First-principles data

With TPSS, we obtain for ordered Cr3Sn0.5Si0.5 [P-3] (remark: doubtful: it includes the strain energy of another functional's geometry) an energy relative to the Pm-3 order of -14.18 meV/atom. With MS-PBEl, we obtain for V6AlSn [P-3] (remark: doubtful: it includes the strain energy of another functional's geometry) an energy relative to the Pm-3 order of -25.80 meV/atom.